{"compound": "Ga4Zr5", "space_group": "P6_3/mcm", "system": "neutral missing gallium atom (V_Ga), site 2b at 0 0 0, Ga-rich", "method": "r2SCAN", "formation energy [eV]": 1.24}
{"compound": "BaNiSr3", "space_group": "Pmn2_1", "method": "r2SCAN+rVV10", "formation energy [eV per atom]": 0.04}
{"compound": "Ta3Zn3N", "space_group": "Fd-3m", "system": "neutral Zn vacancy, site 16c at 0 0 0, Zn-rich", "method": "r2SCAN", "unrelaxed formation energy [eV]": 2.25, "change of net moment [μB]": 0.0}
{"compound": "BeHg2Te3", "space_group": "Cmc2_1", "system": "mercury-on-tellurium antisite defect (Hg_Te), site 4a at 0 0.37 0.84, in the growth that favours it most", "method": "r2SCAN+rVV10 with HSE06 band edges", "remark": "further charges may be stable", "formation energy with Fermi level in mid gap [eV]": 1.61}
{"compound": "Ge7Si25", "space_group": "P1", "system": "(001) surface, ending in Ge3Si over 4 Si", "method": "r2SCAN", "work function [eV]": 4.80}
{"compound": "(0001)-oriented Ba3MnNb2O9 surface", "space_group": "P-3m1", "system": "half a plane of Mn termination above Ba, from the bulk band edges", "method": "r2SCAN+U", "electron affinity [eV]": 1.08}
{"compound": "Fe2TiO5", "space_group": "C2/c", "system": "neutral Fe vacancy, Fe-rich", "method": "r2SCAN+U", "change of net moment [μB]": 2}
{"compound": "(0001)-oriented CuScSi surface", "space_group": "P-62m", "system": "Cu3Si2 termination above Sc3Si and, on the other side, Sc3Si termination above Cu3Si2", "method": "r2SCAN", "mean surface energy [J/m²]": 2.12, "mean tensile surface stress averaged over directions [N/m]": 1.3}
{"compound": "FMgSbSr", "space_group": "P4/nmm", "system": "missing antimony atom (V_Sb)", "method": "r2SCAN with HSE06 band edges", "unpaired electrons (charge +2)": 1, "unpaired electrons (charge +1)": 0.00, "unpaired electrons (charge 0)": 1}
{"compound": "Ga4TiO8", "space_group": "C2/m", "system": "Ni on Ga's site, site 4i at 0.24 0 0.64", "method": "r2SCAN with HSE06 band edges", "remark": "further charges may be stable", "zero phonon line (electron capture at charge 0) [eV]": 2.23, "relaxation energy (electron capture at charge 0) [eV]": 1.03, "mean phonon energy (electron capture at charge 0) [meV]": 72, "lower bound on the Huang Rhys factor (electron capture at charge 0)": 14.3, "classical barrier to nonradiative capture (electron capture at charge 0) [eV]": 0.35, "emission peak if radiative (electron capture at charge 0) [eV]": 1.20}
{"compound": "Na3O3Sb", "space_group": "I-43m", "system": "missing oxygen atom (V_O)", "method": "r2SCAN with HSE06 band edges", "remark": "further charges may be stable", "emission width at 300 K (electron capture at charge +1) [eV]": 0.45}
{"compound": "(001)-oriented ordered Mg0.2Hg0.4Cd0.4Se surface", "space_group": "I-4m2", "system": "half a plane of Hg termination above Se and Cd, from the bulk band edges", "method": "HSE06", "ionization potential [eV]": 5.81}
{"compound": "AsP3", "space_group": "Cm", "method": "HSE06", "theoretical layer band gap [eV]": 2.54}
{"compound": "(101)-oriented F2Fe2OSe2Sr2 surface", "space_group": "I4/mmm", "system": "half a plane of Fe termination above Se, from the bulk band edges", "method": "HSE06", "electron affinity [eV]": 2.49}
{"compound": "(100)-oriented Al4AuCu surface", "space_group": "P4/mmm", "system": "half a plane of CuAl2 termination above AuAl2", "method": "r2SCAN", "work function [eV]": 4.39}
{"compound": "ZnAlAsS", "space_group": "R3m", "system": "(10-11) surface, ending in Zn over As and, on the other side, ending in S over Al", "method": "r2SCAN", "mean surface energy [J/m²]": 0.92, "mean tensile surface stress averaged over directions [N/m]": -0.2}
{"compound": "Pt2Sn3", "space_group": "P6_3/mmc", "system": "dilute-limit Co incorporation", "method": "r2SCAN", "remark": "it replaces Pt; with a chemical potential of -1.17 eV for the replaced atom", "heat of solution from its element [eV]": 0.39}
{"compound": "ordered Sr0.5Ca0.5CO3", "space_group": "Pmc2_1", "system": "lithium substitutional on calcium (Li_Ca)", "method": "r2SCAN with HSE06 band edges", "remark": "further charges may be stable", "transition level above valence band (0/-1) [eV]": 1.84, "transition level below conduction band (0/-1) [eV]": 4.95}
{"compound": "Pt2S6Sn", "space_group": "C2/m", "system": "interstitial platinum (Pt_i)", "method": "r2SCAN+rVV10 with HSE06 band edges", "zero phonon line (electron capture at charge +1) [eV]": 0.97, "relaxation energy (electron capture at charge +1) [eV]": 0.25, "emission peak if radiative (electron capture at charge +1) [eV]": 0.71, "emission width at 300 K (electron capture at charge +1) [eV]": 0.27}
{"compound": "β-BLi3N2", "system": "missing boron atom (V_B)", "method": "HSE06", "transition level above valence band (0/-1) [eV]": 2.95, "transition level below conduction band (0/-1) [eV]": 1.75, "transition level above valence band (-1/-3) [eV]": 3.16, "transition level below conduction band (-1/-3) [eV]": 1.55}
{"compound": "(101)-oriented BaGeNiSn2 surface", "space_group": "I4mm", "system": "Ba termination above Sn and Ni and, on the other side, Sn termination above Ge", "method": "r2SCAN", "mean surface energy [J/m²]": 0.81, "mean tensile surface stress averaged over directions [N/m]": 1.4}
{"compound": "(001)-oriented ordered Hf0.5Zr0.5O2 surface", "space_group": "P-1", "system": "O termination above O and Zr", "method": "r2SCAN", "filled surface states above valence top [eV]": 0.27, "tensile surface stress averaged over directions [N/m]": 3.2}
{"compound": "Y0.25Sc0.75VO4", "space_group": "I4_1/a", "system": "random solid solution", "method": "HSE06", "gaps to the conduction edge at other points (near k = (0.55, 0.38, 0)) [eV]": 4.14, "gaps to the conduction edge at other points (near k = (0.01, 0.27, 1)) [eV]": 4.31}
{"compound": "Al2CS", "space_group": "I-42d", "system": "erbium substitutional on aluminum (Er_Al)", "method": "r2SCAN with HSE06 band edges", "unpaired electrons outside 4f shells (charge +2)": 0.00, "unpaired electrons outside 4f shells (charge +1)": 1, "unpaired electrons outside 4f shells (charge 0)": 0.00}